First-principles data

formula	space group	functional	result
Sc4As3	No. 220	r2SCAN	Vzz at the Sc nucleus 0.12 ×10²¹ V/m²; EFG asymmetry parameter η at the Sc site 0.00; absolute value of the nuclear quadrupole coupling constant of scandium 0.627 MHz; highest pure quadrupole resonance frequency of scandium 0.134 MHz; Vzz at the As nucleus 6.41 ×10²¹ V/m²; EFG asymmetry parameter η at the As site 0.00
ErMgAg	No. 189	r2SCAN	Er 5d contribution to N(EF) in states per eV per Er atom 1.34; Ag 4d contribution to N(EF) in states per eV per Ag atom 0.051
In2Ga4Bi	P2/m	r2SCAN	DOS at EF with SOC 0.40 per eV per atom
Tl4HgCl4	I4/m	r2SCAN+rVV10	energy separation between the two highest valence bands 0.85 eV
C3H5BrCuN3S	No. 14	r2SCAN+rVV10	electron effective mass for density of states calculations 5.2 mₑ; conduction-band effective DOS at 300 K 2.9e+20 cm⁻³; energy offset of the second conduction band from the first 0.00 eV; effective hole mass for density of states calculations 22 mₑ; 300 K effective density of valence-band states NV 2.6e+21 cm⁻³; energy separation between the two highest valence bands 0.00 eV
Dy3GaS6	No. 36	r2SCAN	me* 0.82 mₑ
Cu7Au4Ge	No. 2	r2SCAN	n(Ge 4p) per atom summed over filled states 3.3; Ge 4p-band center vs. EF (occupied states) -4.15 eV
ZrVCo4	No. 216	r2SCAN	imaginary part of the interband dielectric function at 3 eV 16; imaginary part of the interband dielectric function at 5 eV 8.8
Ca2Ni3ZnAs4	No. 115	r2SCAN	shear modulus G 38.1 GPa; E-modulus 101 GPa; lateral contraction ratio ν 0.33; mass per unit volume 6.12 g/cm^3; bulk modulus 97.7 GPa; universal anisotropy index A^U 0.13
Ba2GdTaO6	No. 225	r2SCAN	n(Ta 5d) per atom summed over filled states 2.4; Ta 5d-band center vs. VBM (occupied states) -3.32 eV; n(O 2p) per atom summed over filled states 5.1; O 2p-band center vs. VBM (occupied states) -1.82 eV
K3Sb	No. 194	r2SCAN+rVV10	B/G 1.80; longitudinal wave velocity 3.20 km s⁻¹; transverse elastic wave velocity vt 1.81 km s⁻¹; Debye sound velocity vD 2.01 km s⁻¹; Debye characteristic temperature 172 K; amorphous limit of the lattice thermal conductivity 0.31 W/m-K
C4H16CaCl2N8O4	No. 14	r2SCAN+rVV10 shifted to the HSE06 gap	zero-frequency electronic refractive index 1.60; optical dielectric constant 2.57; index of refraction n for 589 nm light 1.62; birefringence in the long-wavelength limit 0.072; birefringence Δn at 589 nm 0.078; Abbe's number 51